Simulation summary

Within HSE06, a (11-20) film of SrCaRhGa (about 11 Å thick (on the ordered crystal's own axes), with Al for the outermost Ga) is found to have a theoretical energy gap of 0.0 eV. Sc2In2AlGa2N7 (space group Cm) was studied in HSE06, where its theoretical energy gap equals 3.0 eV. A slab model of the (001) surface of Pd3AuSn (about 9 Å thick, orientation given in the ordered crystal's axes, with indium in place of the outermost tin) was studied in HISS, where its theoretical energy gap equals 0.0 eV. PbZr3O7 (space group P21/m) was studied in LAK, where its theoretical energy gap equals 3.6 eV. Within HSE06, the (10-10) surface of Au3Ag3Al2 (space group P-62m) (18.8 Å film) is found to have a theoretical energy gap of 0.0 eV. Ca2ScAg4Ge3 (space group P-4m2) was studied in HISS, where its theoretical energy gap equals 0.0 eV. Co2Pt3NiCuAu (space group P-1) was studied in HSE06, where its theoretical energy gap equals 0.0 eV. Within HSE06, the (010) surface plane of Sr2GeNAs (space group P2_1/m) (5.9 Å thick) is found to have a theoretical energy gap of 0.8 eV.